Calculated properties

| Compound | Symmetry | Case | Functional | Result |
|---|---|---|---|---|
| AuAg3In4 | P3m1, trigonal | +0.8% strain applied along the [0001] axis | GGA-PBEsol | electronic DOS in a window of about ±0.2 eV centered on the Fermi energy 0.318 states/eV per atom; strain energy Es 0.281 meV atom⁻¹; applied uniaxial stress (σ > 0 for tension) 0.554 GPa |
| SnPb3Si | R3m, rhombohedral | - | LAK | electronic DOS in a window of about ±0.2 eV centered on the Fermi energy 0.165 states/eV per atom |